Simulation summary

[DFT-PBEsol] Zn2SnAs3 (space group #8), chemically ordered, Cm: DOS within ~0.4 eV of EF = 0.366 states/eV per atom, energy difference ΔE with respect to the Cc ordered configuration = 8.235 meV atom⁻¹
[r2SCAN+rVV10] WNbSeTe3 (space group #156), sheared by +2.25% between the [1-100] and [11-20] axes: DOS within ~0.4 eV of EF = 0.459 states/eV per atom, E(ε) − E(0) = 1.514 meV atom⁻¹, shear stress component = 0.839 GPa
[PBEsol+SOC] Ti2MnCdC (space group P4/mmm): DOS within ~0.4 eV of EF = 0.787 states/eV per atom
[r2SCAN+rVV10] CaIrIn (space group Pnma): DOS within ~0.4 eV of EF = 0.439 states/eV per atom